First-principles data

Formula & System & Theory & Remark & Initial-state O 1s binding-energy shift (relative to its element's mean in the defect-free film) [eV] & Initial-state O 1s binding-energy shift (relative to the same atom without the defect) [eV] \\
\hline
underdense amorphous InGaZnO4 of density 5.24 g/cm³ & O atom (bonded to 2 Ga and 1 Zn; 3.57 Å from the defect) at an O vacancy (charge 0; the missing O was bonded to 1 In and 2 Zn; nearest metals In at 1.7 Å, Zn at 1.7 Å, Zn at 2.9 Å, Ga at 3.1 Å and Ga at 3.3 Å) & r2SCAN & not checked against measurements; a learned potential made the glass; with the core hole its sign may differ & 0.44 & 0.48 \\